At the B3LYP-D4/C-PCM level, TS2 for the aqueous H2O2 oxidation of the Cd-Se bond in the Cd(OH)(H2O)2-SeH cluster model of CdSe (3 further explicit waters, etchant at 1 mol/L, multistep oxidation; at this point: Se-O forms, Cd-Se breaks, O-O breaks and H transfer) shows a Cd-Se distance (bond to the leaving group) of 2.707 Å and a magnitude of the imaginary frequency of 463 cm-1.